Computed values

transition-state theory on RPBE//r²SCAN+rVV10 run on hydroxylated (0001) surface of α-quartz SiO2 with 9.7 geminal Si-OH groups per nm², etch step (*O)2SiF2 + CF2(g) → (*O)SiF2-CF2-*O (CF2 inserting into the Si-O back bond), 1.44 nm² supercell (remark: r2SCAN+rVV10 missed its lab check on barriers; a higher saddle may lie on the way) finished: log10 of the reaction rate per free site in s⁻¹ from the gas phase at 1 Torr and 25 °C = -27.1, log10 of the reaction rate per free site in s⁻¹ from the gas phase at 1 Torr and 250 °C = -15.4, log10 of the reaction rate per free site in s⁻¹ from the gas phase at 1 Torr and 600 °C = -9.0
transition-state theory on RPBE//r²SCAN+rVV10 run on H/Si(110) at a coverage of one H on every top-layer Si atom, etch step (*Si)(*SiH)2SiH + H2(g) → (*SiH)2SiH2 + *SiH (H2 breaking the Si-Si back bond), 1.25 nm² supercell (remark: r2SCAN+rVV10 missed its lab check on barriers) finished: log10 of the reaction rate per free site in s⁻¹ from the gas phase at 1 Torr and 25 °C = -42.5, log10 of the reaction rate per free site in s⁻¹ from the gas phase at 1 Torr and 250 °C = -22.3, log10 of the reaction rate per free site in s⁻¹ from the gas phase at 1 Torr and 600 °C = -11.5